DFT results

r2SCAN+rVV10 shifted to the HSE06 gap predicts that triclinic RbSnS₃ in P-1 has a n_b(589 nm) of 2.15, an index of refraction at 19° to the a-axis for a wavelength of 589 nm of 2.41 and a RI (λ = 589 nm, ⊥ ab plane) of 2.53.

r2SCAN+U shifted to the HSE06 gap predicts that orthorhombic KNiAsO₄·H₂O in Pmn2₁ has a refractive index n along [100] at λ = 589 nm of 1.70, a n_b(589 nm) of 1.71 and a refractive index n in the crystallographic c direction at λ = 589 nm of 1.74.